With r²SCAN+rVV10, we obtain for BiScO2 (R-3m) a net magnetization of 0.0 μB per atom.